Relaxed structures from a DFT study of a Si vacancy near the interface of SiO2 on Si0.75Ge0.25(001) strained to Si

They can include metastable forms and reference structures, such as a clean host or a free molecule. Learned potentials proposed many of the starting structures, and made any amorphous part.

A periodic cell (Ge20H6O69Si112, charge +2), relaxed in r2SCAN:
207
Lattice="10.8886 0 0 0 10.8886 0 0.5327 0.1803 30.2467" pbc="T T T"
O 2.813 8.235 0.167
O 8.33 2.743 0.264
Si 4.41 4.149 0.617
Si 1.653 7.139 0.588
Si 3.941 9.355 0.62
Si 1.282 1.316 0.689
Si 9.149 9.143 0.745
Si 7.252 1.596 0.756
Si 9.446 3.816 0.836
Si 7.458 7.412 0.76
Si 2.821 5.453 1.847
Si 5.585 8.24 1.945
Si 2.83 0.084 1.966
Si 8.325 5.564 1.981
Si 0.1 8.252 1.982
Si 5.686 2.812 2.058
Si 8.299 10.889 2.106
Si 0.057 2.644 2.176
Si 4.214 1.451 3.322
Si 1.505 4.114 3.314
Si 4.206 6.818 3.259
Si 6.998 4.195 3.405
Si 9.702 6.851 3.385
Si 1.477 9.614 3.353
Si 6.856 9.589 3.407
Si 9.617 1.328 3.52
Si 2.883 2.814 4.72
Si 2.875 8.219 4.666
Si 8.299 8.236 4.728
Ge 5.51 0.066 4.788
Si 8.319 2.806 4.796
Ge 0.15 5.456 4.767
Ge 5.538 5.501 4.764
Ge 0.134 10.895 4.867
Ge 1.543 6.877 6.138
Si 4.16 9.555 6.145
Ge 1.522 1.489 6.187
Ge 6.929 1.453 6.173
Si 4.192 4.131 6.17
Si 9.667 4.117 6.193
Ge 6.947 6.891 6.171
Si 9.625 9.527 6.192
Si 2.852 0.047 7.537
Si 11.014 8.204 7.543
Si 8.305 0.046 7.551
Si 0.143 2.843 7.626
Si 5.557 2.805 7.56
Si 2.871 5.5 7.573
Si 8.32 5.481 7.551
Si 5.534 8.247 7.56
Si 4.179 1.445 8.876
Si 9.632 1.44 8.909
Si 6.955 4.13 8.908
Si 4.194 6.873 8.945
Si 9.671 6.853 8.907
Si 1.496 9.561 8.884
Si 6.915 9.607 8.899
Si 1.507 4.224 9.015
Si 8.283 8.185 10.228
Ge 5.54 0.096 10.276
Si 2.877 2.796 10.295
Si 8.326 2.809 10.311
Ge 5.575 5.475 10.307
Si 2.851 8.272 10.319
Ge 11.022 10.916 10.292
Ge 11.025 5.639 10.473
Si 9.508 9.619 11.537
Ge 1.559 1.389 11.696
Ge 6.894 1.488 11.696
Si 4.201 4.128 11.701
Si 9.697 4.106 11.731
Ge 6.979 6.854 11.717
Si 4.211 9.606 11.669
Ge 1.506 7.17 12.005
Si 5.541 8.232 13.005
Si 8.203 10.836 13.009
Si 11.053 2.724 13.062
Si 8.338 5.436 13.094
Si 2.898 5.489 13.125
Si 2.829 10.829 13.12
Si 5.509 2.806 13.191
Si 1.363 9.103 14.008
Si 9.629 1.264 14.233
Si 1.565 4.048 14.426
Si 4.302 6.865 14.421
Si 6.858 9.511 14.426
Si 4.171 1.37 14.537
Si 6.982 4.129 14.545
Si 9.483 6.596 14.741
Si 10.871 10.542 15.418
Si 8.378 2.598 15.693
Si 2.749 8.101 15.661
Si 8.192 8.175 15.822
Si 3.038 2.909 15.931
Ge 11.092 5.317 15.912
Ge 5.767 5.702 15.896
Ge 5.559 10.885 15.914
O 1.094 0.6 16.19
Si 10.117 3.421 16.993
Si 3.895 9.582 17.05
Si 7.308 1.108 17.149
Si 4.208 4.528 17.116
Si 9.423 9.666 17.067
Si 1.823 6.526 17.166
Si 0.836 1.738 17.342
O 2.318 2.406 17.358
Ge 6.904 7.121 17.562
O 8.415 10.862 17.587
O 3.021 5.529 17.668
H 3.008 10.504 17.805
H 9.751 3.777 18.38
O 5.043 3.9 18.357
O 10.023 8.904 18.377
O 6.846 1.958 18.452
O 1.141 7.186 18.477
Si 5.28 8.551 18.602
O 0.342 1.015 18.696
Si 6.36 3.353 19.123
O 7.587 4.428 19.114
O 9.612 6.371 19.159
Si 10.649 7.634 19.187
Si 8.043 5.971 19.405
O 5.855 9.87 19.396
O 4.705 7.519 19.735
Si 10.978 1.171 20.299
O 5.911 3.073 20.625
O 9.391 1.156 20.679
O 0.765 2.564 20.73
O 11.016 8.116 20.676
Si 5.643 10.403 20.931
O 4.661 0.785 21.035
O 7.78 6.283 20.977
O 0.751 10.736 20.97
O 3.314 3.003 21.199
Si 4.551 7.652 21.36
Si 4.746 2.342 21.48
O 7.082 10.862 21.463
O 1.597 4.95 21.587
Si 10.957 9.423 21.64
Si 1.807 3.329 21.706
O 3.029 7.262 21.722
O 4.962 9.175 21.749
Si 8.618 0.263 21.811
O 9.387 9.731 21.899
O 5.525 6.639 22.139
Si 7.018 6.096 22.413
Si 2.321 6.049 22.537
O 6.998 4.543 22.876
O 5.219 2.529 23.015
O 0.819 9.131 23.026
O 8.688 1.021 23.226
O 1.5 2.762 23.186
O 3.473 5.235 23.328
O 1.32 6.649 23.647
O 7.672 6.979 23.598
Si 6.208 3.507 23.854
H 1.911 3.165 23.957
Si 0.658 8.02 24.188
O 10 7.728 24.452
Si 8.098 1.228 24.71
O 7.206 2.579 24.714
O 5.339 4.383 24.9
Si 3.917 5.138 24.871
Si 8.565 7.224 24.93
O 7.213 10.812 25.132
O 2.745 4.238 25.544
O 4.05 6.605 25.528
O 1.331 8.546 25.542
O 9.352 1.453 25.708
O 8.7 5.819 25.742
O 7.959 8.377 25.904
O 5.442 8.861 25.936
H 2.77 10.58 26.02
Si 6.893 9.576 26.139
O 0.763 2.724 26.379
Si 4.547 7.688 26.628
Si 2.124 9.422 26.646
Si 10.161 2.256 26.846
Si 2.037 3.599 26.843
O 9.352 3.621 27.211
Si 8.964 5.2 27.214
O 3.256 8.422 27.28
O 3.115 2.647 27.581
O 6.933 10.213 27.643
O 5.288 4.185 27.655
O 5.412 6.864 27.739
O 1.638 4.81 27.833
O 1.092 9.959 27.782
O 10.182 6.05 27.907
O 5.379 1.483 27.974
O 10.353 1.21 28.082
O 7.611 5.38 28.078
Si 4.569 2.852 28.245
Si 6.025 5.481 28.317
Si 6.164 0.266 28.706
Si 0.578 5.572 28.774
Si 11.029 10.796 28.78
O 9.916 9.79 29.421
O 1.367 6.783 29.514
O 5.113 10.233 29.537
H 7.712 7.347 29.574
O 7.225 0.964 29.709
O 4.425 3.148 29.843
O 10.913 4.516 29.863
O 5.757 5.414 29.931
H 2.34 2.462 29.97
O 0.967 0.381 30.092

A periodic cell (Ge20H6O69Si112, charge +2), relaxed in r2SCAN:
207
Lattice="10.8886 0 0 0 10.8886 0 0.5327 0.1803 30.2467" pbc="T T T"
O 2.819 8.227 0.175
O 8.335 2.741 0.279
Si 4.422 4.15 0.621
Si 1.657 7.131 0.592
Si 3.945 9.349 0.631
Si 1.283 1.322 0.698
Si 7.256 1.593 0.767
Si 9.451 3.815 0.849
Si 7.47 7.411 0.778
Si 9.161 9.146 0.761
Si 2.831 5.451 1.855
Si 2.829 0.079 1.977
Si 8.337 5.564 2.002
Si 0.114 8.246 1.998
Si 5.595 8.24 1.96
Si 5.695 2.813 2.07
Si 8.307 10.89 2.121
Si 0.061 2.643 2.193
Si 4.224 1.446 3.332
Si 1.517 4.112 3.327
Si 4.217 6.814 3.273
Si 7.013 4.19 3.422
Si 9.717 6.85 3.407
Si 1.492 9.602 3.374
Si 6.868 9.589 3.425
Si 9.624 1.327 3.54
Si 2.896 2.81 4.733
Si 2.905 8.22 4.693
Ge 5.528 0.071 4.807
Si 8.333 2.809 4.823
Ge 0.168 5.454 4.79
Ge 5.555 5.503 4.779
Si 8.314 8.239 4.751
Ge 0.142 10.886 4.881
Ge 1.539 1.472 6.19
Ge 6.949 1.451 6.201
Si 4.214 4.126 6.181
Si 9.689 4.115 6.221
Ge 1.561 6.88 6.159
Ge 6.965 6.889 6.19
Si 9.634 9.53 6.224
Si 4.199 9.55 6.178
Si 8.324 0.061 7.598
Si 0.165 2.815 7.638
Si 5.579 2.812 7.586
Si 2.909 5.509 7.585
Si 8.339 5.492 7.575
Si 0.141 8.202 7.572
Si 5.59 8.258 7.609
Si 2.865 10.924 7.551
Si 4.196 1.428 8.885
Si 6.983 4.133 8.932
Si 9.683 6.858 8.944
Si 1.507 9.568 8.912
Si 9.678 1.427 8.962
Si 1.541 4.199 8.987
Si 4.236 6.88 8.965
Si 7.003 9.579 8.981
Ge 5.567 0.107 10.295
Si 2.931 2.816 10.292
Si 8.361 2.822 10.339
Ge 5.634 5.507 10.34
Si 2.846 8.253 10.335
Ge 11.05 5.58 10.427
Si 8.416 8.234 10.362
Ge 11.02 10.877 10.355
Ge 1.539 1.428 11.691
Ge 6.942 1.48 11.708
Si 4.256 4.132 11.706
Si 4.236 9.557 11.694
Si 9.709 4.139 11.765
Ge 7.049 6.874 11.759
Si 9.764 9.503 11.845
Ge 1.518 7.027 11.919
Si 3.156 0.283 12.955
Si 5.583 8.231 13.05
Si 8.219 10.831 13.017
Si 11.056 2.748 13.099
Si 2.91 5.45 13.115
Si 5.642 2.894 13.176
Si 8.463 5.55 13.173
Si 0.397 8.541 13.865
Si 9.586 1.308 14.241
Si 4.221 6.907 14.389
Si 1.561 4.069 14.459
Si 7.062 4.236 14.536
Si 6.884 9.525 14.477
Si 4.319 1.502 14.575
Si 9.734 6.868 14.686
Si 10.763 10.508 15.394
Si 2.542 8.142 15.499
Si 8.353 2.631 15.736
Si 3.04 2.943 15.946
Ge 11.047 5.298 15.94
Ge 5.72 5.745 15.877
Si 8.168 8.15 15.896
Ge 5.53 10.869 15.941
O 1.062 0.51 16.123
Si 3.758 9.557 16.945
Si 10.134 3.392 17.024
Si 4.184 4.579 17.127
Si 1.771 6.545 17.133
Si 9.34 9.685 17.112
Si 7.257 1.13 17.17
Si 0.835 1.659 17.287
O 2.328 2.303 17.309
O 3.021 5.622 17.649
Ge 6.834 7.143 17.572
O 8.374 10.911 17.638
H 2.926 10.482 17.756
H 9.798 3.687 18.436
O 5.016 3.983 18.384
O 1.101 7.244 18.432
O 9.984 8.964 18.427
O 6.771 1.994 18.453
Si 5.153 8.528 18.542
O 0.363 0.957 18.663
Si 6.329 3.398 19.131
O 7.577 4.447 19.107
O 9.577 6.405 19.128
Si 10.619 7.665 19.181
O 5.695 9.88 19.311
Si 8.013 5.998 19.397
O 4.584 7.526 19.704
Si 10.987 1.14 20.264
O 9.398 1.13 20.641
O 5.888 3.109 20.634
O 0.767 2.54 20.69
O 11.005 8.101 20.68
Si 5.604 10.392 20.865
O 4.666 0.798 21.035
O 7.774 6.298 20.977
O 0.758 10.717 20.961
O 3.299 2.997 21.211
Si 4.5 7.652 21.332
O 7.09 10.791 21.32
Si 4.738 2.352 21.486
O 1.575 4.935 21.584
Si 10.959 9.413 21.641
Si 1.783 3.311 21.691
O 2.989 7.261 21.741
O 4.939 9.172 21.709
Si 8.595 0.242 21.757
O 9.392 9.731 21.911
O 5.494 6.634 22.086
Si 6.986 6.108 22.399
Si 2.291 6.035 22.54
O 6.977 4.557 22.869
O 5.213 2.531 23.02
O 0.823 9.117 23.027
O 8.585 1.021 23.164
O 1.451 2.74 23.164
O 3.45 5.229 23.331
O 7.616 6.99 23.601
O 1.282 6.622 23.651
H 1.859 3.135 23.94
Si 6.198 3.519 23.853
Si 0.631 8.003 24.183
O 9.963 7.735 24.416
Si 8.075 1.233 24.678
O 7.198 2.593 24.716
O 5.329 4.394 24.9
Si 3.902 5.139 24.872
Si 8.536 7.229 24.917
O 7.201 10.82 25.136
O 4.035 6.608 25.525
O 9.361 1.46 25.641
O 2.741 4.232 25.553
O 1.29 8.512 25.553
O 8.693 5.826 25.731
O 7.946 8.381 25.903
O 5.431 8.867 25.945
H 2.733 10.555 25.983
Si 6.883 9.582 26.142
O 0.76 2.716 26.38
Si 4.534 7.689 26.627
Si 2.097 9.405 26.634
Si 10.147 2.247 26.81
Si 2.033 3.592 26.849
O 9.337 3.613 27.18
Si 8.957 5.196 27.198
O 3.239 8.421 27.275
O 3.109 2.642 27.596
O 6.932 10.214 27.648
O 5.282 4.182 27.657
O 5.397 6.861 27.738
O 1.634 4.802 27.84
O 1.079 9.959 27.776
O 10.177 6.033 27.905
O 10.313 1.191 28.043
O 5.377 1.479 27.984
O 7.605 5.381 28.065
Si 4.567 2.849 28.252
Si 6.02 5.48 28.312
Si 6.166 0.264 28.715
Si 0.573 5.565 28.778
Si 11.017 10.805 28.767
O 9.924 9.796 29.439
O 1.362 6.777 29.521
H 7.729 7.337 29.592
O 5.119 10.229 29.551
O 7.226 0.964 29.72
O 4.438 3.146 29.852
O 10.912 4.512 29.872
O 5.763 5.415 29.929
H 2.366 2.488 30.015
O 0.966 0.423 30.06

A periodic cell (Ge20H6O69Si112, charge +2), relaxed in r2SCAN:
207
Lattice="10.8886 0 0 0 10.8886 0 0.5327 0.1803 30.2467" pbc="T T T"
O 2.806 8.224 0.168
O 8.318 2.738 0.26
Si 4.403 4.147 0.629
Si 1.646 7.127 0.589
Si 3.928 9.347 0.623
Si 1.271 1.306 0.701
Si 7.241 1.593 0.76
Si 9.436 3.809 0.83
Si 7.447 7.415 0.773
Si 9.138 9.147 0.767
Si 2.811 5.449 1.854
Si 2.818 0.07 1.969
Si 8.315 5.555 1.972
Si 0.096 8.231 1.978
Si 5.57 8.239 1.952
Si 5.679 2.805 2.06
Si 8.281 10.897 2.124
Si 0.039 2.636 2.175
Si 4.207 1.435 3.317
Si 1.494 4.098 3.312
Si 4.197 6.812 3.271
Si 1.474 9.586 3.348
Si 6.994 4.187 3.405
Si 9.695 6.835 3.38
Si 6.84 9.582 3.417
Si 9.602 1.342 3.541
Si 2.872 2.795 4.707
Si 2.873 8.212 4.684
Si 8.291 8.217 4.714
Ge 5.493 0.065 4.797
Si 8.308 2.829 4.823
Ge 0.14 5.438 4.762
Ge 5.534 5.488 4.755
Ge 0.11 10.851 4.83
Ge 1.504 1.422 6.13
Ge 1.526 6.854 6.135
Ge 6.919 1.447 6.174
Si 4.187 4.111 6.15
Si 9.653 4.155 6.24
Ge 6.946 6.88 6.162
Si 4.174 9.532 6.174
Si 9.604 9.511 6.184
Si 0.14 2.767 7.546
Si 5.55 2.804 7.55
Si 2.875 5.482 7.545
Si 10.975 8.17 7.535
Si 2.832 10.929 7.532
Si 8.274 10.906 7.54
Si 8.31 5.559 7.621
Si 5.586 8.232 7.576
Si 4.169 1.428 8.855
Si 9.601 1.4 8.891
Si 1.5 4.111 8.884
Si 6.963 4.12 8.901
Si 4.231 6.85 8.909
Si 1.502 9.46 8.863
Si 6.953 9.593 8.97
Si 9.636 6.981 9.051
Ge 0.235 0.084 10.148
Si 2.883 2.788 10.249
Si 8.285 2.759 10.3
Ge 10.972 5.422 10.273
Ge 5.625 5.493 10.287
Si 2.874 8.194 10.287
Ge 5.48 10.94 10.252
Si 8.387 8.499 10.558
Ge 1.523 6.767 11.642
Ge 1.561 1.38 11.687
Ge 6.896 1.372 11.674
Si 4.256 4.088 11.658
Si 9.653 4.056 11.706
Ge 7.021 6.889 11.727
Si 4.175 9.562 11.686
Si 8.25 10.539 12.7
Si 11.013 2.67 13.033
Si 5.522 8.193 13.013
Si 2.915 5.381 13.093
Si 8.325 5.415 13.094
Si 10.999 8.016 13.061
Si 2.872 10.889 13.127
Si 5.53 2.76 13.161
Si 9.594 1.085 14.051
Si 1.43 9.425 14.299
Si 1.538 4.002 14.401
Si 4.26 6.829 14.392
Si 6.907 9.472 14.367
Si 6.972 4.096 14.482
Si 9.622 6.773 14.502
Si 4.178 1.402 14.554
Si 8.381 2.506 15.525
Si 10.871 10.704 15.56
Si 2.797 8.115 15.695
Ge 11.085 5.365 15.804
Si 8.252 8.189 15.807
Ge 5.604 10.886 15.845
Ge 5.777 5.693 15.872
Si 3.01 2.939 15.963
O 0.994 0.92 16.22
Si 10.009 3.543 16.868
Si 3.963 9.597 17.045
Si 7.309 1.137 17.098
Si 4.196 4.566 17.111
Si 1.794 6.546 17.132
Si 9.408 9.724 17.097
Si 0.757 1.98 17.429
O 2.273 2.584 17.435
Ge 6.928 7.162 17.519
O 3.011 5.58 17.638
O 8.361 10.881 17.626
H 3.043 10.58 17.683
H 9.375 3.903 18.145
O 6.826 2.053 18.345
O 4.994 3.964 18.386
O 1.089 7.197 18.433
O 9.981 8.936 18.406
Si 5.314 8.565 18.615
O 11.148 1.168 18.727
Si 6.32 3.389 19.111
O 7.525 4.479 19.17
O 9.588 6.387 19.173
Si 10.62 7.652 19.183
Si 8.011 6.018 19.412
O 5.887 9.871 19.436
O 4.713 7.531 19.734
Si 10.913 1.225 20.336
O 5.881 3.019 20.596
O 9.328 1.189 20.715
O 11.022 8.128 20.665
O 0.702 2.597 20.817
O 0.695 10.764 20.941
O 4.61 0.768 21.045
O 7.757 6.352 20.984
Si 5.619 10.403 20.961
O 3.278 3 21.2
Si 4.534 7.652 21.357
Si 4.709 2.33 21.472
O 7.031 10.892 21.54
O 1.574 4.964 21.611
Si 10.924 9.441 21.616
Si 1.789 3.346 21.75
O 3.008 7.265 21.706
Si 8.583 0.264 21.838
O 4.937 9.171 21.767
O 9.344 9.724 21.857
O 5.495 6.635 22.146
Si 6.996 6.112 22.412
Si 2.3 6.072 22.545
O 6.984 4.549 22.849
O 5.195 2.541 23
O 0.779 9.169 23.011
O 1.522 2.788 23.239
O 8.714 0.98 23.27
O 3.448 5.257 23.342
O 1.303 6.691 23.647
O 7.641 6.98 23.615
Si 6.195 3.514 23.831
H 1.959 3.19 23.997
Si 0.629 8.059 24.177
O 9.973 7.757 24.444
Si 8.078 1.225 24.728
O 7.195 2.58 24.684
O 5.335 4.393 24.885
Si 3.907 5.138 24.878
Si 8.547 7.236 24.934
O 7.176 10.819 25.148
O 2.746 4.216 25.546
O 1.304 8.593 25.527
O 4.029 6.596 25.554
O 8.704 5.832 25.747
O 9.311 1.457 25.75
O 7.935 8.381 25.913
O 5.416 8.86 25.955
H 2.76 10.604 26.05
Si 6.866 9.577 26.15
O 0.742 2.719 26.392
Si 4.517 7.69 26.645
Si 2.099 9.441 26.65
Si 2.021 3.594 26.845
Si 10.139 2.264 26.869
O 9.338 3.636 27.228
Si 8.949 5.215 27.222
O 3.219 8.426 27.282
O 3.094 2.649 27.6
O 5.268 4.19 27.663
O 6.915 10.211 27.654
O 1.617 4.819 27.816
O 5.374 6.872 27.767
O 1.059 9.967 27.785
O 10.16 6.06 27.931
O 5.364 1.486 27.985
O 10.333 1.225 28.112
O 7.587 5.4 28.071
Si 4.552 2.856 28.255
Si 6.003 5.488 28.326
Si 6.147 0.266 28.714
Si 0.566 5.569 28.775
Si 11.008 10.802 28.794
O 9.897 9.799 29.444
O 1.363 6.772 29.515
O 5.095 10.232 29.543
H 7.696 7.364 29.586
O 7.21 0.958 29.718
O 4.413 3.15 29.853
O 10.914 4.501 29.862
O 5.751 5.411 29.942
H 2.337 2.455 29.989
O 0.961 0.372 30.101

A periodic cell (Ge20H6O69Si112, charge +1, net moment 1 μB), relaxed in r2SCAN:
207
Lattice="10.8886 0 0 0 10.8886 0 0.5327 0.1803 30.2467" pbc="T T T"
O 2.824 8.229 0.167
O 8.338 2.743 0.271
Si 4.426 4.152 0.632
Si 1.662 7.133 0.598
Si 3.949 9.351 0.633
Si 1.29 1.329 0.703
Si 7.26 1.596 0.772
Si 7.477 7.417 0.782
Si 9.169 9.149 0.768
Si 9.452 3.816 0.852
Si 2.834 5.453 1.856
Si 2.837 0.083 1.972
Si 8.344 5.566 1.999
Si 0.122 8.248 1.996
Si 5.599 8.244 1.959
Si 5.703 2.816 2.07
Si 8.312 10.894 2.119
Si 0.062 2.646 2.193
Si 4.23 1.449 3.335
Si 1.521 4.114 3.33
Si 4.223 6.818 3.275
Si 7.02 4.194 3.424
Si 9.724 6.852 3.406
Si 1.501 9.608 3.372
Si 6.873 9.592 3.427
Si 9.631 1.326 3.543
Si 2.902 2.813 4.734
Si 2.908 8.223 4.687
Si 8.321 8.239 4.747
Ge 5.534 0.073 4.807
Si 8.34 2.809 4.818
Ge 0.174 5.458 4.789
Ge 5.561 5.502 4.775
Ge 0.154 10.887 4.876
Ge 1.546 1.474 6.194
Ge 6.955 1.457 6.2
Si 4.218 4.132 6.182
Si 9.694 4.116 6.217
Ge 1.567 6.887 6.159
Ge 6.97 6.891 6.188
Si 9.647 9.532 6.218
Si 4.201 9.553 6.177
Si 8.338 0.058 7.585
Si 0.171 2.821 7.636
Si 5.58 2.811 7.583
Si 2.911 5.515 7.585
Si 8.341 5.487 7.569
Si 0.147 8.206 7.572
Si 5.593 8.258 7.6
Si 2.874 10.928 7.554
Si 4.208 1.434 8.889
Si 6.983 4.135 8.931
Si 9.686 6.854 8.937
Si 1.513 9.572 8.915
Si 9.677 1.433 8.956
Si 1.552 4.202 8.987
Si 4.237 6.887 8.969
Si 6.999 9.597 8.962
Ge 5.567 0.084 10.291
Si 2.917 2.801 10.298
Si 8.357 2.819 10.341
Ge 5.63 5.504 10.342
Si 8.398 8.226 10.338
Si 2.869 8.277 10.346
Ge 11.051 5.578 10.427
Ge 11.04 10.903 10.354
Ge 1.572 1.425 11.71
Ge 6.931 1.472 11.703
Si 4.252 4.122 11.701
Si 4.22 9.618 11.712
Si 9.704 4.14 11.765
Ge 7.038 6.88 11.762
Si 9.735 9.524 11.781
Ge 1.524 7.039 11.908
Si 5.557 8.242 13.035
Si 8.219 10.818 13.024
Si 2.976 0.126 13.113
Si 11.055 2.74 13.082
Si 2.904 5.443 13.121
Si 5.618 2.87 13.194
Si 8.458 5.551 13.174
Si 0.493 8.512 13.972
Si 9.596 1.298 14.236
Si 4.221 6.901 14.389
Si 4.276 1.47 14.546
Si 1.55 4.058 14.461
Si 7.056 4.223 14.527
Si 6.871 9.512 14.475
Si 9.742 6.856 14.698
Si 10.777 10.505 15.389
Si 2.529 8.097 15.528
Si 8.346 2.615 15.725
Si 3.042 2.922 15.937
Ge 5.716 5.729 15.874
Si 8.165 8.143 15.894
Ge 5.518 10.871 15.931
Ge 11.043 5.279 15.957
O 1.065 0.502 16.142
Si 3.75 9.55 16.939
Si 10.12 3.374 17.023
Si 4.182 4.556 17.119
Si 9.347 9.676 17.097
Si 7.256 1.113 17.162
Si 1.776 6.512 17.153
Si 0.832 1.658 17.292
O 2.321 2.31 17.316
Ge 6.824 7.141 17.566
O 8.38 10.9 17.635
O 3.022 5.585 17.676
H 2.923 10.472 17.759
H 9.777 3.658 18.436
O 5.019 3.954 18.376
O 9.998 8.954 18.415
O 6.788 1.977 18.458
O 1.106 7.211 18.459
Si 5.143 8.522 18.531
O 0.373 0.957 18.677
Si 6.333 3.381 19.123
O 7.572 4.441 19.116
O 9.568 6.399 19.133
Si 10.617 7.653 19.177
O 5.692 9.869 19.316
Si 8 5.998 19.387
O 4.574 7.526 19.706
Si 10.984 1.135 20.269
O 9.393 1.121 20.642
O 5.889 3.095 20.63
O 0.756 2.533 20.717
O 10.991 8.097 20.682
Si 5.6 10.382 20.863
O 4.661 0.788 21.043
O 7.767 6.3 20.973
O 0.752 10.713 20.973
O 3.297 2.99 21.213
Si 4.495 7.648 21.328
O 7.083 10.784 21.329
Si 4.738 2.344 21.481
O 1.573 4.928 21.592
Si 10.95 9.405 21.642
Si 1.784 3.305 21.7
O 2.985 7.259 21.748
O 4.936 9.165 21.716
Si 8.589 0.237 21.757
O 9.386 9.727 21.923
O 5.485 6.628 22.087
Si 6.981 6.106 22.391
Si 2.289 6.031 22.543
O 6.977 4.554 22.865
O 5.21 2.53 23.018
O 0.819 9.108 23.028
O 8.583 1.024 23.162
O 1.466 2.741 23.181
O 3.449 5.225 23.334
O 7.606 6.985 23.601
O 1.281 6.615 23.658
Si 6.197 3.517 23.848
H 1.883 3.141 23.95
Si 0.626 7.995 24.183
O 9.957 7.726 24.408
Si 8.076 1.234 24.677
O 7.196 2.593 24.714
O 5.332 4.393 24.898
Si 3.905 5.138 24.873
Si 8.53 7.225 24.914
O 7.204 10.82 25.135
O 4.038 6.609 25.523
O 9.364 1.465 25.637
O 2.746 4.231 25.556
O 1.279 8.505 25.556
O 8.69 5.825 25.731
O 7.945 8.381 25.899
O 5.432 8.869 25.947
H 2.728 10.544 25.967
Si 6.884 9.584 26.143
O 0.763 2.717 26.383
Si 4.536 7.689 26.627
Si 2.092 9.402 26.631
Si 10.149 2.248 26.811
Si 2.036 3.593 26.854
O 9.337 3.614 27.175
Si 8.959 5.197 27.2
O 3.237 8.419 27.269
O 3.113 2.644 27.598
O 6.936 10.219 27.646
O 5.284 4.183 27.655
O 5.399 6.861 27.736
O 1.635 4.808 27.837
O 1.08 9.965 27.769
O 10.181 6.034 27.901
O 10.312 1.188 28.038
O 5.379 1.48 27.982
O 7.606 5.382 28.063
Si 4.572 2.851 28.257
Si 6.021 5.48 28.317
Si 6.169 0.267 28.72
Si 0.575 5.567 28.782
Si 11.021 10.808 28.77
O 9.932 9.798 29.441
O 1.365 6.778 29.522
O 5.122 10.226 29.544
H 7.738 7.346 29.595
O 7.23 0.968 29.718
O 4.446 3.148 29.852
O 10.911 4.508 29.865
O 5.764 5.416 29.929
O 0.979 0.435 30.048
H 2.37 2.499 30.021
